At the r2SCAN + harmonic transition-state theory level, an O vacancy near the interface of SiO2 on Si(001) (model 2) (5.0 Å into the amorphous SiO2 from interface 1, total charge +1, reaction: Si-H-Si → Si-Si + H on a nearby anion) (remark: one path at one site in one model; only H's modes are counted; no tunnelling; not checked against measurements) shows a ratio of forward rate constants for H and D, kf(H)/kf(D), at 125 °C of 1.7 and a ratio of forward rate constants for H and D, kf(H)/kf(D), at 400 °C of 1.5.